Cd4Hg2SeSTe4 (C222) by HSE06 -> computed E_gap 0.78 eV
BaMgPF (P4/nmm) by HISS+SOC -> computed E_gap 2.71 eV
Ba2La4Sb3O2 (I4/mmm), (101) surface, 9.7 Å thick layer by BEEF-vdW -> computed E_gap 0.00 eV
Al2B3P4As (R3m) by PBEsol -> computed E_gap 0.20 eV
VW3Cr4 (P4/mmm), (110) surface, 4.2 Å thick layer by HSE06 -> computed E_gap 0.00 eV
stannite Ag2CdGeSe4 (I-42m), (100) surface, 5.9 Å thick layer by HSE06 -> computed E_gap 1.91 eV
Ir2In5 (C2/c) by PBEsol -> computed E_gap 0.00 eV
TiNbMo2 (Fm-3m), (110) surface, 8.9 Å thick layer by r2SCAN -> computed E_gap 0.00 eV
K4Pd2TeSe3 (Cm) by r2SCANh -> computed E_gap 1.75 eV
Tl5In3Te4 (P3m1) by HSE12s -> computed E_gap 0.00 eV
CuGa2AsSe2 (Cmc2_1), (010) surface, 10.3 Å thick layer by PBEsol+D3 -> computed E_gap 0.81 eV
LaAlSi2 (P-3m1), (11-20) surface, 4.2 Å thick layer by HSE06 -> computed E_gap 0.00 eV
Sr2BaBN3 (P4/mmm) by WC -> computed E_gap 0.00 eV
NbVMo3 (Cmcm), (110) surface, 8.5 Å film by r2SCAN+rVV10 -> computed E_gap 0.00 eV
RuGa2 (Fddd), (001) surface, 10.8 Å thick layer by HSE06 -> computed E_gap 0.00 eV [lab value: bulk RuGa2 (Fddd): band gap 0.42 eV]
Cs2CaClI3 (Immm), (010) surface, 6.0 Å thick layer by r2SCAN+D3(BJ) -> computed E_gap 4.81 eV